Simulation summary

Mn substituting for Ir at the Σ3 (111)[1$\bar{1}$0] symmetric tilt grain boundary in IrAl with the CsCl structure, area per solute atom of 0.62 nm²
functional: RPBE
remark: not checked against measurements
segregation energy from a substitutional site in bulk IrAl (negative if bound) (most stable site): 0.45 eV

Al replacing Ir at the coincidence heterointerface of IrAl(110) and the Ta-terminated (0001) face of WC-prototype TaN, antisite coverage of 1 per 1.14 nm², lattice matching 9:16 (surface cells), θ = 5.9°, ε(TaN) = -0.4%, -4.2%
functional: RPBE
remark: not checked against measurements; an idealized interface, with no sites tried inside the TaN
segregation energy from a substitutional site in bulk IrAl (negative if bound) (most stable site): -0.58 eV

Si substituting for Al at the metastable form of the coincidence interface of IrAl(110) with O-terminated α-quartz SiO2(0001), on the most open Al position, 1 solute per 1.27 nm², 10:6 surface-cell ratio, 0° in-plane rotation, SiO$_{2}$ under 1.4% and -0.6% strain
functional: DFT-r2SCAN
remark: not checked against measurements; an idealized interface, with no sites tried inside the SiO2; the partner has distorted; the clean interface may be only metastable; the host has moments that may be an artifact
segregation energy from a substitutional site in bulk IrAl (negative if bound): -0.99 eV